Formula & Space group & Case & Method & Remark & Result & experiment \\
\hline
CsCl-type MgLi & - & - & PBE+D3(BJ) & - & density of states within about 0.2 eV of the Fermi level 0.402 states/eV per atom; Drude plasma energy (mean over directions) 7.176 eV; resistivity times mean free path, ρλ (mean over directions) 9.417 10⁻¹⁶ Ω m² & - \\
LaAlGe & I41md & +3.6% biaxial strain in the (001) plane & GGA-PBEsol & - & density of states within about 0.2 eV of the Fermi level 0.280 states/eV per atom; Drude plasma energy (mean over directions) 1.901 eV; resistivity times mean free path, ρλ (mean over directions) 64.15 10⁻¹⁶ Ω m²; resistivity times mean free path, ρλ (in the basal plane) 54.86 10⁻¹⁶ Ω m²; resistivity times mean free path, ρλ (along c) 96.96 10⁻¹⁶ Ω m²; energy relative to the unstrained cell 22.47 meV/atom & - \\
beta-brass (ZnCu) & - & - & GGA-PBEsol & - & density of states within about 0.2 eV of the Fermi level 0.244 states/eV per atom; mean Fermi velocity 12.89 10⁵ m/s; Drude plasma energy (mean over directions) 9.722 eV; resistivity times mean free path, ρλ (mean over directions) 7.083 10⁻¹⁶ Ω m² & - \\
hcp La & P63/mmc & at 4 GPa & r²SCAN+SOC & - & density of states within about 0.2 eV of the Fermi level 1.561 states/eV per atom; mean Fermi velocity 3.781 10⁵ m/s & - \\
B2 LaMg & - & - & r²SCAN & - & density of states within about 0.2 eV of the Fermi level 1.033 states/eV per atom; mean Fermi velocity 3.532 10⁵ m/s; Drude plasma energy (mean over directions) 3.586 eV; resistivity times mean free path, ρλ (mean over directions) 15.93 10⁻¹⁶ Ω m² & - \\
L12 SnPt3 & Pm-3m & biaxially strained by +2% in the (001) plane & r²SCAN & - & density of states within about 0.2 eV of the Fermi level 0.254 states/eV per atom; mean Fermi velocity 3.608 10⁵ m/s; Drude plasma energy (mean over directions) 2.452 eV; Drude plasma energy (in the basal plane) 2.367 eV; Drude plasma energy (along c) 2.614 eV; resistivity times mean free path, ρλ (mean over directions) 33.80 10⁻¹⁶ Ω m² & - \\
TaRhCo2 & P4/mmm & - & r²SCAN & - & density of states within about 0.2 eV of the Fermi level 0.646 states/eV per atom; mean Fermi velocity 3.560 10⁵ m/s; Drude plasma energy (mean over directions) 4.634 eV; Drude plasma energy (in the basal plane) 4.581 eV; Drude plasma energy (along c) 4.738 eV; resistivity times mean free path, ρλ (mean over directions) 10.82 10⁻¹⁶ Ω m² & - \\
Ni2CaP2 & I4/mmm & lattice fixed to that of CaNi2Si2 & GGA-PBE & - & density of states within about 0.2 eV of the Fermi level 0.484 states/eV per atom & - \\
TiHf2N3 & P-3m1 & lattice fixed to that of Hf2TiC3 & r²SCAN & - & density of states within about 0.2 eV of the Fermi level 0.368 states/eV per atom; Drude plasma energy (mean over directions) 6.730 eV; Drude plasma energy (in the basal plane) 6.914 eV; Drude plasma energy (along c) 6.348 eV; resistivity times mean free path, ρλ (mean over directions) 8.430 10⁻¹⁶ Ω m²; resistivity times mean free path, ρλ (in the basal plane) 7.641 10⁻¹⁶ Ω m² & - \\
Hf2Ge & I4/mcm & +2.4% biaxial strain in the (001) plane, other dimensions held & BLYP & doubtful: the k-mesh, or the interpolation on it, may be too coarse & density of states within about 0.2 eV of the Fermi level 0.397 states/eV per atom & - \\
fluorite-type cobalt disilicide & - & uniaxial [001] strain of -1% & RPBE & - & density of states within about 0.2 eV of the Fermi level 0.356 states/eV per atom; mean Fermi velocity 7.267 10⁵ m/s; Drude plasma energy (mean over directions) 6.279 eV; Drude plasma energy (in the basal plane) 6.311 eV; Drude plasma energy (along c) 6.214 eV; resistivity times mean free path, ρλ (mean over directions) 9.451 10⁻¹⁶ Ω m² & unstrained CoSi2 (Fm-3m): plasma energy 5.8 eV (optical) \\
boron monophosphide & P63/mmc & - & PBE+D3 & - & density of states within about 0.2 eV of the Fermi level 0.258 states/eV per atom; mean Fermi velocity 10.54 10⁵ m/s; energy relative to the wurtzite structure 1199 meV/atom & - \\
L10 CdPt & - & - & r²SCAN & - & density of states within about 0.2 eV of the Fermi level 0.257 states/eV per atom & - \\
PtCuAl3 & P3m1 & - & r²SCAN & - & density of states within about 0.2 eV of the Fermi level 0.186 states/eV per atom; shear modulus (Hill average) 80.27 GPa; Young's modulus (Hill average) 201.6 GPa; elastic constant C11 229.6 GPa; elastic constant C12 90.07 GPa; elastic constant C13 71.97 GPa & - \\
Cu2TaTi & P-6m2 & - & vdW-DF-cx & - & density of states within about 0.2 eV of the Fermi level 1.018 states/eV per atom; mean Fermi velocity 2.664 10⁵ m/s & - \\
yttrium hypocarbide electride & R-3m & - & r²SCAN+rVV10 & - & density of states within about 0.2 eV of the Fermi level 0.754 states/eV per atom; mean Fermi velocity 2.260 10⁵ m/s & - \\